Computed values

orthorhombic CaRu2C2 (space group Fddd) was studied in optB88-vdW, where its formation energy per atom equals -0.19 eV per atom.

Within SevenNet-l3i5 (machine-learned potential), tetragonal Ir3Li (space group P4/mmm) is found to have a C44 of 81.70 GPa, a VRH Poisson's ratio of 0.364, a longitudinal wave speed cL in a polycrystal of 4.570 km/s, a transverse sound velocity vt of the polycrystalline aggregate of 2.115 km/s and an elastic Debye temperature θD of 293.4 K.

Within HSE06, tetragonal NbFePt2 (space group P4/mmm) is found to have a formation energy per atom of -0.57 eV per atom.

rhombohedral CaLa2ZrO6 (space group R3) was studied in r2SCAN, where its volume per atom equals 15.0 Å³ per atom.

Within TASK, orthorhombic BeSiAs2 (space group Pna2_1) is found to have a mh* (harmonic average over directions) of 0.309 mₑ.

Within PBEsol, RhIn2 (space group Cmc21) (-3% uniaxial strain along [001]) is found to have a volume per atom of 21.6 Å³ per atom.

Within HSE06, monoclinic LuTaSe4 (space group P2/c) (-3% axial strain in the [010] direction) is found to have a maximum first-shell bond length around lutetium of 3.021 angstrom and an average transverse strain of 0.994 %.

tetragonal HfGa2Al (space group I4/mmm) (in the TaGa2Al lattice) was studied in r2SCAN+SOC, where its density of states within about 0.2 eV of the Fermi energy equals 0.252 states/eV per atom and its Fermi-surface average of vF equals 7.755 10⁵ m/s.

Within r2SCAN, CaNiGa6 (space group P4/mmm) (on the lattice of CaAuGa6) is found to have a phonon-induced electrical resistivity parallel to the basal plane at 300 K of 16.04 micro-ohm cm, a c-axis resistivity due to electron-phonon scattering at 300 K of 50.60 micro-ohm cm, an electron-phonon coupling constant λ of 0.557 and an electronic mean free path ℓ at 300 K of 7.307 nm.

orthorhombic BeCd3Se2Te2 (space group Cmm2) was studied in revPBE0, where its calculated energy gap equals 2.47 eV.

orthorhombic CuSn4 (space group Ccce) (-2% axial strain in the [010] direction) was studied in PET-MAD-S 1.6 (machine-learned potential) (remark: doubtful), where its lowest ω_opt(Γ) (< 0 if imaginary) equals 24.82 cm⁻¹.

MgZrAuZn (space group F-43m) was studied in HSE06, where its C44 equals 66.08 GPa, its VRH Poisson's ratio equals 0.313, its longitudinal wave speed cL in a polycrystal equals 4.390 km/s, its transverse sound velocity vt of the polycrystalline aggregate equals 2.288 km/s and its elastic Debye temperature θD equals 289.7 K.

Within r2SCAN, B20 PtAl (space group P213) (-0.8% biaxial strain in the (111) plane) is found to have a length of lattice vector a of 4.865 angstrom, a mass per unit volume of 12.81 g/cm3, a mean nearest-neighbor separation of 2.591 angstrom, a shortest bond length from Al to its first coordination sphere of 2.588 angstrom, a maximum first-shell bond length around aluminum of 2.641 angstrom and a strain perpendicular to the (111) plane of 0.777 %. Experiment gives unstrained PtAl (FeSi type (B20), P213) a = 4.864 Å. Experiment gives unstrained PtAl (P213) a density of 12.8 g/cm³ (X-ray).

ScMnNiPt (space group F-43m) (on the lattice of ScMnRhPt) was studied in r2SCAN+SOC, where its calculated energy gap equals 0.00 eV.

orthorhombic K2PdSe2 (space group Immm) was studied in CHGNet 0.3.0 (machine-learned potential), where its volume per atom equals 28.6 Å³ per atom.

Within r2SCAN, Zn3Al (space group Imm2) is found to have a calculated energy gap of 0.00 eV.